Simulation summary

* CuRh3 [I4/mmm], on the lattice of IrRh3: DFT (PBEsol) e-ph resistivity at 300 K (I ∥ ab) 11.57 μΩ cm, c-axis ρ$_e$-ph at 300 K 31.58 μΩ cm, dimensionless electron–phonon coupling λ$_{el}$-ph 0.385, average distance an electron travels between collisions at 300 K 5.211 nm